{"formula": "wurtzite BeO", "sg": "P63mc", "case": "(V(O) + V(O)) complex", "xc": "HSE06", "(-1/-2) level relative to the valence band maximum [eV]": 7.95, "(-1/-2) level's depth below the conduction band minimum [eV]": 1.63}
{"formula": "MgGa2SiN4", "sg": "I-42m", "case": "V(N)", "xc": "r²SCAN with HSE06 band edges", "full width at half maximum of the emission band at 300 K for hole capture at charge 0 [eV]": 0.54}
{"formula": "SiSeS", "sg": "C2/m", "xc": "r²SCAN+rVV10", "ΔE_hull [meV per atom]": 15, "cohesive energy [eV per atom]": 4.15, "density ρ [g/cm³]": 2.93, "experiment": "SiSeS (phase not stated): density = 2.63 g/cm³ (orthorhombic, shock-synthesised)"}
{"formula": "In2GeSe4 (201)", "sg": "C2/m", "case": "Se termination above Se and In, from the bulk band edges", "xc": "r²SCAN+rVV10", "electron affinity [eV]": 4.76}
{"formula": "Al7BN8", "sg": "Cm", "case": "Be(B)", "xc": "r²SCAN with HSE06 band edges", "remark": "further charges may be stable", "acceptor ionization energy (0/-1) [eV]": 1.06, "(0/-1) level's depth below the conduction band minimum [eV]": 4.02}
{"formula": "La11Y5O24 (110)", "sg": "C2", "case": "LaO2 termination above La3O4, from the bulk band edges", "xc": "HSE06", "ionisation energy [eV]": 4.79}
{"formula": "BaZnF4", "sg": "Cmc21", "case": "Zn(Ba)", "xc": "DD-RSH-CAM", "(0/-2) level relative to the valence band maximum [eV]": 8.79, "(0/-2) level's depth below the conduction band minimum [eV]": 2.39}
{"formula": "PdTiO4", "sg": "I41md", "case": "V(Ti)", "xc": "r²SCAN with HSE06 band edges", "number of singly occupied orbitals in the +1 charge state": 3, "number of singly occupied orbitals in the 0 charge state": 2, "number of singly occupied orbitals in the -1 charge state": 1, "number of singly occupied orbitals in the -2 charge state": 0.00, "number of singly occupied orbitals in the -3 charge state": 1, "number of singly occupied orbitals in the -4 charge state": 0.00}